Si on Zr's site next to Ta on Zr's site in monoclinic ZrO2 (P21/c) (charge -1, C1 symmetry) was studied in HSE06 at r2SCAN's lattice, where its mean distance from Si to 3 O neighbours (for the defect's Si) equals 1.772 Å. Y-site Si complexed with Y-site Ge in cubic Y2O3 (charge state -2, C1 symmetry) was studied in PBEsol at r2SCAN's lattice, where its mean distance from Si to 3 O neighbours (for the defect's Si) equals 1.694 Å.